Simulation summary

crystal & method & remark & log10 of the compensating charge per cm³ \\
\hline
MoSe2, doped with 10^20.7 cm⁻³ Nb, grown at 900 °C with anion share 0.65 & VASP (PBEsol) & an upper limit & 12 \\